Calculated properties

B1WC gives Zn<sub>5</sub>MgSTe<sub>2</sub>Se<sub>3</sub> (Pm, #6) (remark: doubtful: it includes the strain energy of another functional's geometry) an energy of mixing from MgZn5SSe5 and MgZn5STe5 in the Pm structure of 3.114 meV/atom.